At the GGA-PBEsol level, neutral V_Ti (next to 4 C and 2 N) in Ti2CN (P4/mmm, No. 123) (32-atom cell) shows a density of states within about 0.4 eV of the Fermi energy of 0.283 states/eV per atom.

At the r2SCAN meta-GGA level, an ultrathin sheet of Ga2TeSe shows an ω_max(Γ) of the simulation cell of 293.1 cm⁻¹.

At the PBE+D3(BJ) level, wurtzite copper(I) chloride (11-20) (3.8 Å film) shows a valence band maximum below the vacuum level of 4.83 eV.

At the r2SCAN meta-GGA level, an ultrathin sheet of germanium disulfide (P4_2/nmc, No. 137) (4 layers) shows a theoretical minimum direct band gap of 1.796 eV.

According to DFT-LDA, S_N (next to 1 Al, 1 In and 4 Sc) in InSc2AlN4 (I4/mmm, No. 139) (1 in 16) (remark: doubtful: it includes the strain energy of another functional's geometry) has a ΔE_sub of 1.97 eV.

According to GGA-PBEsol, HZO (P2_12_12_1, No. 19) has an average bond length from Zr to its 7 closest atoms of 2.149 angstrom.

At the GGA-PBEsol level, InBP2 (R3m, No. 160) shows a compression modulus of 86 GPa.

At the GGA-PBEsol level, ScLiTe4 (P2_1/c, No. 14) shows a compression modulus of 35 GPa.

According to GGA-PBEsol, the (010) surface of Ga3AlP2As2 (Cm) (3.9 Å film) has an EA of 3.79 eV.

According to HSEsol, a (11-20)-oriented film of cadmium silicon arsenide (about 8 Å thick (on the ordered crystal's own axes), with Bi for the outermost As) has a theoretical minimum direct band gap of 0.912 eV.

According to EAM (force field), neutral V_Ag (site 2 of 2) in silver (C2/m, No. 12) (27-atom cell, from the pure elements) has a formation enthalpy of 0.97 eV.

According to GGA-PBE, Sb4SeTe5 (010) (Cm, No. 8) (6.3 Å film) has a valence band maximum below the vacuum level of 4.72 eV.